Calculated properties

Formula & Symmetry & Method & Electronic density of states near the Fermi level (within about 0.4 eV) [states/eV per atom] \\
\hline
ZrSnSe4 & C2/m & PBE+D3(BJ) & 0.265 \\